Calculated properties

AuLaN [P4/nmm, tetragonal], neutral v_Au defect, 24-site supercell, all Δμ = 0 relative to the elemental phases; MS0 (remark: doubtful: it includes the strain energy of another functional's geometry); formation enthalpy 0.6 eV
BiBa₂KO₅ (100) [Immm, orthorhombic], thickness t = 8.6 Å; DFT (r2SCAN); conduction band minimum below the vacuum level 2.4 eV
B-Ta2O5 [C2/c], Ir substituting for Ta, 25% Ir; mBEEF; total magnetization of the cell 1.998 μ_B; largest local magnetic moment (spin contribution) 1.055 μ_B
PdRh₅ (101) [P4/mmm, tetragonal], thickness t = 10.4 Å; HSE12s; calculated electronic band gap 0.0 eV